Computed values

[G0W0 from HSE06 (with r2SCAN's spin-orbit coupling added)] trirutile Al₂TeO₆, start: HSE06: lowest direct QP gap from one-shot GW on HSE06 with spin-orbit interaction included = 5.74 eV, G0W0+SOC offset of the lowest direct gap above the band gap (HSE06 starting point) = 0.00 eV
[G0W0 from HSE06 (with r2SCAN's spin-orbit coupling added)] monoclinic ZnGeO₃ (zinc metagermanate) (#15), start: HSE06: lowest direct QP gap from one-shot GW on HSE06 with spin-orbit interaction included = 5.34 eV, G0W0+SOC offset of the lowest direct gap above the band gap (HSE06 starting point) = 0.18 eV